DFT results

crystal	case	functional	remark	result
bilayer MnPS$_{3}$	-	r2SCAN+rVV10	this method failed a lab check: work of separation	W$_{sep}$ 0.247 J m⁻²
TiC(111)/4H-SiC(000-1) contact with interfacial Sb_Si substitution	3.05×10¹⁴ cm⁻²	HSE06 hybrid DFT	a nearly equal site gives another shift; the Fermi level reaches a band edge; the cell has a built-in field; an idealized interface; the same calculation in r2SCAN failed its lab check on Si and Ge	electron barrier height -0.29 eV; p-type Schottky barrier height 3.43 eV